Simulation summary

Task: estimate the DFT (r2SCAN) result for AlB2-type MgB$_2$ (under uniaxial strain of -1.5% in the [11$\bar{2}$0] direction).
Answer: DOS near E$_F$ (about ±0.2 eV) 0.215 states/eV per atom, average Fermi velocity 8.793 10⁵ m/s, E(ε) − E(0) 2.896 meV per atom and axial stress under uniaxial loading (tensile positive) -6.594 GPa

Task: estimate the DFT (r2SCAN) result for Pt$_4$Ag$_6$LiAu in I4/mmm (remark: without LO-TO splitting).
Answer: ω$_{max}$(Γ) 306 1/cm

Task: estimate the hybrid DFT (HSE06) result for ordered Cs$_{0.2}$Rb$_{0.8}$I$_{0.2}$Cl$_{0.8}$ in Imm2.
Answer: ρ 2.990 g cm⁻³, avg. NN distance r$_{NN}$ 3.368 Å, a-axis length 4.854 Å, unit-cell edge length b 6.969 Å, c lattice constant 24.41 Å and average distance d$_{avg}$ from I to the 6 nearest atoms 3.579 Å

Q: What does hybrid DFT (HSE06) give for RhAuSn$_2$ in P$\bar{3}$m1 (using the NiAuSn$_2$ cell parameters)?
A: The DOS near E$_F$ (about ±0.2 eV) is 0.321 states/eV per atom and the average Fermi velocity is 11.41 10⁵ m/s.

Task: estimate the DFT (r2SCAN) result for BaLaPd$_2$As$_2$ in P$\bar{3}$m1.
Answer: DOS near E$_F$ (about ±0.2 eV) 0.261 states/eV per atom, direction-averaged Drude plasma frequency 3.403 eV, free-carrier plasma energy in the ab plane 4.150 eV, ρ × λ (directional average) 28.26 10⁻¹⁶ Ω m² and product of resistivity and electron mean free path in the ab plane 19.01 10⁻¹⁶ Ω m²

Q: What does hybrid DFT (HSE06) give for FePtP in P4/nmm?
A: The DOS near E$_F$ (about ±0.2 eV) is 0.414 states/eV per atom, the G$_{Hill}$ is 70.22 GPa, the E$_{VRH}$ is 190.2 GPa, the single-crystal elastic constant C11 is 296.8 GPa, the single-crystal elastic constant C12 is 184.1 GPa and the single-crystal elastic constant C13 is 146.6 GPa.

Q: What does HSEsol give for TlLiCu2Br4 in I222?
A: The v$_t$ (polycrystal) is 1.064 km/s and the elastic-constant Debye temperature T$_D$ is 118.2 K.

Q: What does DFT-PBEsol give for ordered AlAs$_{0.25}$P$_{0.75}$ in Pmm2 (remark: without LO-TO splitting)?
A: The ω$_{max}$(Γ) is 434 1/cm.